beta-BiPd (DFT-r2SCAN optimised structure, b_0 < a_0 < c_0) was studied in r²SCAN+SOC + Boltzmann transport with a constant mean free path (remark: not checked against measurements), where its [ρ(B) − ρ(0)]/ρ(0) (orbital, B ⊥ J, mean of three axes, Bλ = 100 T nm) equals 2.4 %, its [ρ(B) − ρ(0)]/ρ(0) (orbital, B ⊥ J, mean of three axes, Bλ = 1000 T nm) equals 51 %, its ordinary (orbital) longitudinal magnetoresistance averaged over three axes at a field–mean-free-path product of 100 T nm equals 0.89 % and its ordinary (orbital) longitudinal magnetoresistance averaged over three axes at a field–mean-free-path product of 1000 T nm equals 15 %.
Within r²SCAN+SOC + Boltzmann transport with a constant mean free path, Cu₂Sb (P4/nmm) (at the r2SCAN equilibrium geometry) (remark: not checked against measurements) is found to have a [ρ(B) − ρ(0)]/ρ(0) (orbital, B ⊥ J, mean of three axes, Bλ = 100 T nm) of 1.1 %, a [ρ(B) − ρ(0)]/ρ(0) (orbital, B ⊥ J, mean of three axes, Bλ = 1000 T nm) of 34 %, an ordinary (orbital) longitudinal magnetoresistance averaged over three axes at a field–mean-free-path product of 100 T nm of 0.40 % and an ordinary (orbital) longitudinal magnetoresistance averaged over three axes at a field–mean-free-path product of 1000 T nm of 11 %.
Cu₄Sc₃Ge₄ (Immm) (r²SCAN geometry, a < b < c setting) was studied in r²SCAN + Boltzmann transport with a constant mean free path (remark: not checked against measurements), where its [ρ(B) − ρ(0)]/ρ(0) (orbital, B ⊥ J, mean of three axes, Bλ = 100 T nm) equals 1.2 %, its [ρ(B) − ρ(0)]/ρ(0) (orbital, B ⊥ J, mean of three axes, Bλ = 1000 T nm) equals 33 %, its ordinary (orbital) longitudinal magnetoresistance averaged over three axes at a field–mean-free-path product of 100 T nm equals 0.46 % and its ordinary (orbital) longitudinal magnetoresistance averaged over three axes at a field–mean-free-path product of 1000 T nm equals 7.7 %.
CaAg (Cmcm) (r2SCAN structure, axes a < c < b) was studied in r²SCAN + Boltzmann transport with a constant mean free path (remark: not checked against measurements), where its [ρ(B) − ρ(0)]/ρ(0) (orbital, B ⊥ J, mean of three axes, Bλ = 100 T nm) equals 1.5 %, its [ρ(B) − ρ(0)]/ρ(0) (orbital, B ⊥ J, mean of three axes, Bλ = 1000 T nm) equals 37 %, its ordinary (orbital) longitudinal magnetoresistance averaged over three axes at a field–mean-free-path product of 100 T nm equals 0.62 % and its ordinary (orbital) longitudinal magnetoresistance averaged over three axes at a field–mean-free-path product of 1000 T nm equals 13 %.
Within LAK + Boltzmann transport with a constant mean free path, AuCu3-type In₃Sc (at the r2SCAN equilibrium geometry) (remark: not checked against measurements) is found to have a [ρ(B) − ρ(0)]/ρ(0) (orbital, B ⊥ J, mean of three axes, Bλ = 100 T nm) of 1.7 %, a [ρ(B) − ρ(0)]/ρ(0) (orbital, B ⊥ J, mean of three axes, Bλ = 1000 T nm) of 38 %, an ordinary (orbital) longitudinal magnetoresistance averaged over three axes at a field–mean-free-path product of 100 T nm of 1.2 % and an ordinary (orbital) longitudinal magnetoresistance averaged over three axes at a field–mean-free-path product of 1000 T nm of 18 %.
Within r²SCAN + Boltzmann transport with a constant mean free path, InAg₂Mg (Fm-3m) (at the r2SCAN equilibrium geometry) (remark: not checked against measurements; the lattice has imaginary phonons at 295 K in one or more functionals) is found to have a [ρ(B) − ρ(0)]/ρ(0) (orbital, B ⊥ J, mean of three axes, Bλ = 100 T nm) of 1.2 %, a [ρ(B) − ρ(0)]/ρ(0) (orbital, B ⊥ J, mean of three axes, Bλ = 1000 T nm) of 26 %, an ordinary (orbital) longitudinal magnetoresistance averaged over three axes at a field–mean-free-path product of 100 T nm of 0.58 % and an ordinary (orbital) longitudinal magnetoresistance averaged over three axes at a field–mean-free-path product of 1000 T nm of 17 %.
D019 YAl₃ (P6₃/mmc) (at the r2SCAN equilibrium geometry) was studied in PBEsol + Boltzmann transport with a constant mean free path (remark: not checked against measurements), where its [ρ(B) − ρ(0)]/ρ(0) (orbital, B ⊥ J, mean of three axes, Bλ = 100 T nm) equals 2.6 %, its [ρ(B) − ρ(0)]/ρ(0) (orbital, B ⊥ J, mean of three axes, Bλ = 1000 T nm) equals 59 %, its ordinary (orbital) longitudinal magnetoresistance averaged over three axes at a field–mean-free-path product of 100 T nm equals 1.4 % and its ordinary (orbital) longitudinal magnetoresistance averaged over three axes at a field–mean-free-path product of 1000 T nm equals 31 %.
Within PBEsol + Boltzmann transport with a constant mean free path, Co₂ZrSi₂ (I4/mmm) (at the r2SCAN equilibrium geometry) (remark: not checked against measurements) is found to have a [ρ(B) − ρ(0)]/ρ(0) (orbital, B ⊥ J, mean of three axes, Bλ = 100 T nm) of 0.88 %, a [ρ(B) − ρ(0)]/ρ(0) (orbital, B ⊥ J, mean of three axes, Bλ = 1000 T nm) of 29 %, an ordinary (orbital) longitudinal magnetoresistance averaged over three axes at a field–mean-free-path product of 100 T nm of 0.35 % and an ordinary (orbital) longitudinal magnetoresistance averaged over three axes at a field–mean-free-path product of 1000 T nm of 8.7 %.
Within LAK + Boltzmann transport with a constant mean free path, Sn₂Ru (I4/mcm) (at the r2SCAN equilibrium geometry) (remark: not checked against measurements) is found to have a [ρ(B) − ρ(0)]/ρ(0) (orbital, B ⊥ J, mean of three axes, Bλ = 100 T nm) of 2.2 %, a [ρ(B) − ρ(0)]/ρ(0) (orbital, B ⊥ J, mean of three axes, Bλ = 1000 T nm) of 44 %, an ordinary (orbital) longitudinal magnetoresistance averaged over three axes at a field–mean-free-path product of 100 T nm of 2.0 % and an ordinary (orbital) longitudinal magnetoresistance averaged over three axes at a field–mean-free-path product of 1000 T nm of 27 %.
GaPt₅P (P4/mmm) (at the r2SCAN equilibrium geometry) was studied in LAK + Boltzmann transport with a constant mean free path (remark: not checked against measurements; the lattice has imaginary phonons at 295 K in one or more functionals), where its [ρ(B) − ρ(0)]/ρ(0) (orbital, B ⊥ J, mean of three axes, Bλ = 100 T nm) equals 1.3 %, its [ρ(B) − ρ(0)]/ρ(0) (orbital, B ⊥ J, mean of three axes, Bλ = 1000 T nm) equals 44 %, its ordinary (orbital) longitudinal magnetoresistance averaged over three axes at a field–mean-free-path product of 100 T nm equals 0.41 % and its ordinary (orbital) longitudinal magnetoresistance averaged over three axes at a field–mean-free-path product of 1000 T nm equals 9.6 %.
Within LAK + Boltzmann transport with a constant mean free path, Mo2NiB2 (Immm) (r2SCAN structure, axes a < b < c) (remark: not checked against measurements) is found to have a [ρ(B) − ρ(0)]/ρ(0) (orbital, B ⊥ J, mean of three axes, Bλ = 100 T nm) of 2.8 %, a [ρ(B) − ρ(0)]/ρ(0) (orbital, B ⊥ J, mean of three axes, Bλ = 1000 T nm) of 67 %, an ordinary (orbital) longitudinal magnetoresistance averaged over three axes at a field–mean-free-path product of 100 T nm of 1.3 % and an ordinary (orbital) longitudinal magnetoresistance averaged over three axes at a field–mean-free-path product of 1000 T nm of 25 %.
OsLaGe₃ (I4mm) (at the r2SCAN equilibrium geometry) was studied in r²SCAN + Boltzmann transport with a constant mean free path (remark: not checked against measurements), where its [ρ(B) − ρ(0)]/ρ(0) (orbital, B ⊥ J, mean of three axes, Bλ = 100 T nm) equals 0.55 %, its [ρ(B) − ρ(0)]/ρ(0) (orbital, B ⊥ J, mean of three axes, Bλ = 1000 T nm) equals 26 %, its ordinary (orbital) longitudinal magnetoresistance averaged over three axes at a field–mean-free-path product of 100 T nm equals 0.18 % and its ordinary (orbital) longitudinal magnetoresistance averaged over three axes at a field–mean-free-path product of 1000 T nm equals 7.2 %.
Zn₂Ta (P6₃/mmc) (at the r2SCAN equilibrium geometry) was studied in HSE06 + Boltzmann transport with a constant mean free path (remark: not checked against measurements), where its [ρ(B) − ρ(0)]/ρ(0) (orbital, B ⊥ J, mean of three axes, Bλ = 100 T nm) equals 1.5 %, its [ρ(B) − ρ(0)]/ρ(0) (orbital, B ⊥ J, mean of three axes, Bλ = 1000 T nm) equals 52 %, its ordinary (orbital) longitudinal magnetoresistance averaged over three axes at a field–mean-free-path product of 100 T nm equals 0.68 % and its ordinary (orbital) longitudinal magnetoresistance averaged over three axes at a field–mean-free-path product of 1000 T nm equals 15 %.
Within PBEsol + Boltzmann transport with a constant mean free path, Ni₄La₃Si₄ (Immm) (r²SCAN geometry, a < b < c setting) (remark: not checked against measurements) is found to have a [ρ(B) − ρ(0)]/ρ(0) (orbital, B ⊥ J, mean of three axes, Bλ = 100 T nm) of 2.8 %, a [ρ(B) − ρ(0)]/ρ(0) (orbital, B ⊥ J, mean of three axes, Bλ = 1000 T nm) of 64 %, an ordinary (orbital) longitudinal magnetoresistance averaged over three axes at a field–mean-free-path product of 100 T nm of 1.0 % and an ordinary (orbital) longitudinal magnetoresistance averaged over three axes at a field–mean-free-path product of 1000 T nm of 16 %.
Hf₅Si₃ (P6₃/mcm) (at the r2SCAN equilibrium geometry) was studied in r²SCAN + Boltzmann transport with a constant mean free path (remark: not checked against measurements), where its [ρ(B) − ρ(0)]/ρ(0) (orbital, B ⊥ J, mean of three axes, Bλ = 100 T nm) equals 2.3 %, its [ρ(B) − ρ(0)]/ρ(0) (orbital, B ⊥ J, mean of three axes, Bλ = 1000 T nm) equals 42 %, its ordinary (orbital) longitudinal magnetoresistance averaged over three axes at a field–mean-free-path product of 100 T nm equals 1.0 % and its ordinary (orbital) longitudinal magnetoresistance averaged over three axes at a field–mean-free-path product of 1000 T nm equals 14 %.
Within PBEsol + Boltzmann transport with a constant mean free path, Cd₂Ba (Imma) (r²SCAN geometry, a < b < c setting) (remark: not checked against measurements) is found to have a [ρ(B) − ρ(0)]/ρ(0) (orbital, B ⊥ J, mean of three axes, Bλ = 100 T nm) of 4.8 %, a [ρ(B) − ρ(0)]/ρ(0) (orbital, B ⊥ J, mean of three axes, Bλ = 1000 T nm) of 96 %, an ordinary (orbital) longitudinal magnetoresistance averaged over three axes at a field–mean-free-path product of 100 T nm of 2.2 % and an ordinary (orbital) longitudinal magnetoresistance averaged over three axes at a field–mean-free-path product of 1000 T nm of 28 %.
Within LAK + Boltzmann transport with a constant mean free path, Ag₈Ca₃ (Im-3m) (at the r2SCAN equilibrium geometry) (remark: not checked against measurements) is found to have a [ρ(B) − ρ(0)]/ρ(0) (orbital, B ⊥ J, mean of three axes, Bλ = 100 T nm) of 7.7 %, a [ρ(B) − ρ(0)]/ρ(0) (orbital, B ⊥ J, mean of three axes, Bλ = 1000 T nm) of 160 %, an ordinary (orbital) longitudinal magnetoresistance averaged over three axes at a field–mean-free-path product of 100 T nm of 5.0 % and an ordinary (orbital) longitudinal magnetoresistance averaged over three axes at a field–mean-free-path product of 1000 T nm of 50 %.
Within HSE06 + Boltzmann transport with a constant mean free path, β-Pd₃Nb (at the r2SCAN equilibrium geometry, lattice constants ordered c < a < b) (remark: not checked against measurements) is found to have a [ρ(B) − ρ(0)]/ρ(0) (orbital, B ⊥ J, mean of three axes, Bλ = 100 T nm) of 1.5 %, a [ρ(B) − ρ(0)]/ρ(0) (orbital, B ⊥ J, mean of three axes, Bλ = 1000 T nm) of 52 %, an ordinary (orbital) longitudinal magnetoresistance averaged over three axes at a field–mean-free-path product of 100 T nm of 0.43 % and an ordinary (orbital) longitudinal magnetoresistance averaged over three axes at a field–mean-free-path product of 1000 T nm of 8.4 %.
Sn₅Li₁₃ (P-3m1) (at the r2SCAN equilibrium geometry) was studied in LAK + Boltzmann transport with a constant mean free path (remark: not checked against measurements), where its [ρ(B) − ρ(0)]/ρ(0) (orbital, B ⊥ J, mean of three axes, Bλ = 100 T nm) equals 1.8 %, its [ρ(B) − ρ(0)]/ρ(0) (orbital, B ⊥ J, mean of three axes, Bλ = 1000 T nm) equals 60 %, its ordinary (orbital) longitudinal magnetoresistance averaged over three axes at a field–mean-free-path product of 100 T nm equals 1.2 % and its ordinary (orbital) longitudinal magnetoresistance averaged over three axes at a field–mean-free-path product of 1000 T nm equals 26 %.
Within HSE06 + Boltzmann transport with a constant mean free path, Cu₂MgLa₂ (P4/mbm) (at the r2SCAN equilibrium geometry) (remark: not checked against measurements) is found to have a [ρ(B) − ρ(0)]/ρ(0) (orbital, B ⊥ J, mean of three axes, Bλ = 100 T nm) of 3.0 %, a [ρ(B) − ρ(0)]/ρ(0) (orbital, B ⊥ J, mean of three axes, Bλ = 1000 T nm) of 71 %, an ordinary (orbital) longitudinal magnetoresistance averaged over three axes at a field–mean-free-path product of 100 T nm of 1.4 % and an ordinary (orbital) longitudinal magnetoresistance averaged over three axes at a field–mean-free-path product of 1000 T nm of 26 %.
Within r²SCAN+SOC + Boltzmann transport with a constant mean free path, Ir3Ge7 (Im-3m) (r2SCAN structure) (remark: not checked against measurements) is found to have a [ρ(B) − ρ(0)]/ρ(0) (orbital, B ⊥ J, mean of three axes, Bλ = 100 T nm) of 2.1 %, a [ρ(B) − ρ(0)]/ρ(0) (orbital, B ⊥ J, mean of three axes, Bλ = 1000 T nm) of 130 %, an ordinary (orbital) longitudinal magnetoresistance averaged over three axes at a field–mean-free-path product of 100 T nm of 0.20 % and an ordinary (orbital) longitudinal magnetoresistance averaged over three axes at a field–mean-free-path product of 1000 T nm of 2.6 %.
RhLuGe (Pnma) (DFT-r2SCAN optimised structure, b_0 < a_0 < c_0) was studied in HSE06 + Boltzmann transport with a constant mean free path (remark: not checked against measurements), where its [ρ(B) − ρ(0)]/ρ(0) (orbital, B ⊥ J, mean of three axes, Bλ = 100 T nm) equals 0.82 %, its [ρ(B) − ρ(0)]/ρ(0) (orbital, B ⊥ J, mean of three axes, Bλ = 1000 T nm) equals 29 %, its ordinary (orbital) longitudinal magnetoresistance averaged over three axes at a field–mean-free-path product of 100 T nm equals 0.37 % and its ordinary (orbital) longitudinal magnetoresistance averaged over three axes at a field–mean-free-path product of 1000 T nm equals 12 %.
Within r²SCAN+SOC + Boltzmann transport with a constant mean free path, NiSrSi₃ (I4mm) (at the r2SCAN equilibrium geometry) (remark: not checked against measurements) is found to have a [ρ(B) − ρ(0)]/ρ(0) (orbital, B ⊥ J, mean of three axes, Bλ = 100 T nm) of 1.4 %, a [ρ(B) − ρ(0)]/ρ(0) (orbital, B ⊥ J, mean of three axes, Bλ = 1000 T nm) of 35 %, an ordinary (orbital) longitudinal magnetoresistance averaged over three axes at a field–mean-free-path product of 100 T nm of 0.65 % and an ordinary (orbital) longitudinal magnetoresistance averaged over three axes at a field–mean-free-path product of 1000 T nm of 14 %.
B2 AlRh (at the r2SCAN equilibrium geometry) was studied in r²SCAN+SOC + Boltzmann transport with a constant mean free path (remark: not checked against measurements), where its [ρ(B) − ρ(0)]/ρ(0) (orbital, B ⊥ J, mean of three axes, Bλ = 100 T nm) equals 0.69 %, its [ρ(B) − ρ(0)]/ρ(0) (orbital, B ⊥ J, mean of three axes, Bλ = 1000 T nm) equals 27 %, its ordinary (orbital) longitudinal magnetoresistance averaged over three axes at a field–mean-free-path product of 100 T nm equals 0.10 % and its ordinary (orbital) longitudinal magnetoresistance averaged over three axes at a field–mean-free-path product of 1000 T nm equals 2.0 %.